First-principles data

| Compound | Symmetry | Method | Static relative permittivity |
|---|---|---|---|
| Ba2SeTe | R-3m | GGA-PBEsol | 13.4 |